| Crystal | Symmetry | System | Theory | Strong-absorption onset (α = 10 μm⁻¹) [eV] | Power reflection coefficient at 589 nm [%] | n(589 nm) | Extinction coefficient at 589 nm | n(193 nm) | Extinction coefficient at 193 nm | observed |
|---|---|---|---|---|---|---|---|---|---|---|
| monoclinic TiCdSi2O7 | C2, #5 | - | v2-sregTM | 3.422 | 12.98 | 2.127 | 0.000 | 1.980 | 0.617 | - |
| BaAgPSe4 | I-4 | - | MGGAC | 3.448 | 16.54 | 2.371 | 0.001 | 1.820 | 1.137 | - |
| tetragonal bismuth germanate (Bi4Ge3O12) | I4/mmm, #139 | uniaxially strained by +4.5% along [110] | rev-vdW-DF2 | 3.484 | 22.52 | 2.804 | 0.072 | 2.362 | 2.016 | unstrained Bi4Ge3O12 (phase not stated): refractive index = 2.15 (scintillator, emission peak 480 nm) |
| monoclinic CaSeF6 | C2/m, #12 | - | DD-RSH-CAM | 8.711 | 3.582 | 1.467 | 0.000 | 1.611 | 0.000 | - |
| tetragonal Al2Ga2NAs3 | P-4m2, #115 | (001) in-plane biaxial strain of +1.5% | GAM | 1.619 | 30.88 | 3.319 | 0.744 | 1.377 | 2.592 | - |
| hexagonal AlGaSe2 | P-6m2, #187 | (0001) in-plane biaxial strain of -3% | DD-r²SCANH | 3.941 | 20.30 | 2.640 | 0.000 | 2.670 | 2.123 | - |
| monoclinic LuMg2SbO6 | C2/m, #12 | - | HSE06 hybrid DFT | 5.943 | 8.760 | 1.841 | 0.000 | 2.236 | 0.376 | - |
| tetragonal germanium monoxide (GeO) | P4/nmm, #129 | - | r²SCAN+rVV10 | 2.913 | 24.70 | 2.976 | 0.000 | 2.264 | 1.660 | GeO (amorphous): refractive index = 1.78 |
| CsSrBi | P4/nmm | at 1 GPa | r2SCAN meta-GGA | 2.129 | 29.99 | 3.357 | 0.443 | 0.991 | 1.090 | - |
| CuF3 | C2/m | +1.5% shear strain between [010] and [001] | rev-vdW-DF2 | 1.637 | 23.71 | 2.601 | 0.818 | 1.045 | 0.000 | - |
| tetragonal In2CS | I-42d, #122 | uniaxially strained by +3% along [110] | DFT (PBEsol) | 2.200 | 29.96 | 3.362 | 0.419 | 1.719 | 1.947 | - |
| tetragonal VTaP2O10 | P4mm, #99 | under 2 GPa pressure | HSE06 hybrid DFT | 3.673 | 10.78 | 1.978 | 0.000 | 2.025 | 0.337 | - |
| CaBi2ZrO6 | R3 | at 8 GPa | RS-DDH | 4.587 | 15.58 | 2.304 | 0.000 | 3.066 | 1.258 | - |
| rhombohedral TiLiNaTeO6 | R3, #146 | - | r2SCAN meta-GGA | 3.969 | 11.86 | 2.050 | 0.000 | 2.381 | 0.622 | - |
| tetragonal Zn2Hg2SeTe3 | P-4m2, #115 | - | PBEsol0 | 2.426 | 27.89 | 3.200 | 0.331 | 2.358 | 2.052 | - |
| MgLa2ZrO6 | R-3 | +1.5% biaxial strain in the (0001) plane, other dimensions held | DFT (PBEsol) | 4.597 | 15.79 | 2.318 | 0.000 | 2.523 | 1.087 | - |